DFT results

| compound | space group | system | method | work function φ [eV] |
|---|---|---|---|---|
| V3W5(110) | P4/mmm | 6.5 Å thick film | r2SCAN+SOC | 4.90 |
| HfTa3Si2(110) | Fmm2 | 8.8 Å thick film | r2SCAN+SOC | 3.91 |